DFT results

DFT (r2SCAN) run on Ca2Mg(CO3)3 (space group #159) finished: mean Bader atomic volume of calcium = 12.2 Å³, mean Bader atomic volume of magnesium = 4.7 Å³, mean Bader atomic volume of carbon = 3.0 Å³, mean Bader atomic volume of oxygen = 14.5 Å³
r²SCAN+U run on LaCo2CmO6 (space group Pmc21) finished: nearest-neighbour Co–O distance = 1.92 Å, closest curium–oxygen separation = 2.35 Å, nearest-neighbour La–O distance = 2.40 Å
r²SCAN+SOC run on Sr2Si2Se5 (space group #14) finished: spin-orbit-induced spin splitting in the valence band = 0.00 meV, linear-in-k valence-band spin-splitting parameter = 0.00 eV Å, SOC-induced conduction-band spin splitting = 0.00 meV, conduction-band spin-splitting constant α = 0.00 eV Å
DFT (r2SCAN) run on LaRhPN (space group #129) finished: real part of the relative permittivity at 633 nm = 4.7, Im(ε) at 633 nm = 7.6
DFT (r2SCAN) run on V5Cr5Ge6 (space group #8) finished: V 3d partial density of states at the Fermi level per eV per V atom = 0.70, Cr 3d partial density of states at the Fermi level per eV per Cr atom = 0.66, Ge 4s partial density of states at the Fermi level per eV per Ge atom = 0.032, Ge 4p partial density of states at the Fermi level per eV per Ge atom = 0.15
r²SCAN shifted to the HSE06 gap run on K2PbHgO4 (space group #10) finished: refractive index (589 nm, nearly ⊥ ab plane) = 2.12, index of refraction along b at a wavelength of 589 nm = 2.30, refractive index n at 4° from [100] (λ = 589 nm) = 2.32
DFT (r2SCAN) run on MgPd9Sb2 (space group #123) finished: abs. cross section per particle volume (small sphere in water, 400–700 nm) = 13 μm²/μm³, abs. cross section per particle volume (small sphere in water, 700–1350 nm) = 3.3 μm²/μm³
r²SCAN+U+rVV10 shifted to the HSE06 gap run on Sn2VCl6 (space group #14) finished: E_onset (direct absorption, α = 1/μm) = 3.11 eV, calculated absorption onset relative to the band gap = 0.20 eV, E_onset (direct absorption, α = 10/μm) = 4.56 eV, α_dir(589 nm) = 0.00 per μm, theoretical maximum power conversion efficiency of a 0.5 μm thick solar cell from direct absorption = 3.6 %
r²SCAN+rVV10 run on HgInBr (space group #129) finished: Hg 5d partial density of states at the Fermi level per eV per Hg atom = 0.003, In 5s partial density of states at the Fermi level per eV per In atom = 0.005, In 5p partial density of states at the Fermi level per eV per In atom = 0.072, Br 4p partial density of states at the Fermi level per eV per Br atom = 0.017
r²SCAN+rVV10 run on BaSrGeS4 (space group P21/m) finished: average electron effective mass = 1.10 m_e
DFT (r2SCAN) run on BaPd(SO4)2 (space group #12) finished: average electron effective mass = 2.80 m_e
r²SCAN+rVV10 run on Cs2RbAs (space group #194) finished: average electron effective mass = 0.21 m_e
r²SCAN+U run on Ba2CoMnAl2F14 (space group #15) finished: E_f = -3.66 eV atom⁻¹
DFT (r2SCAN) run on CuSb (space group #194) finished: Cu 3d partial density of states at the Fermi level per eV per Cu atom = 0.14, Sb 5s partial density of states at the Fermi level per eV per Sb atom = 0.057, Sb 5p partial density of states at the Fermi level per eV per Sb atom = 0.58
DFT (r2SCAN) run on Co3Ru (space group P63/mmc) finished: per-atom electron population of the occupied Co(3d) states = 7.7, DOS-weighted average of E − EF over occupied Co 3d states = -2.55 eV, per-atom electron population of the occupied Ru(4d) states = 7.5, DOS-weighted average of E − EF over occupied Ru 4d states = -2.76 eV
r²SCAN+rVV10 run on BaSrZnS3 (space group Pnma) finished: hole effective mass along the c axis = 1.4 m_e, hole effective mass along the a axis = 1.5 m_e, effective mass of holes in the b direction = 1.8 m_e